Simulation summary

When Rh2O3(II)-type gallium(III) oxide (under uniaxial strain of -1% in the [001] direction) is calculated with DFT-r2SCAN, the calculated smallest direct gap is 3.452 eV. Experiment gives unstrained Ga2O3 (β, C2/m) a smallest direct gap of 4.9 eV (ARPES).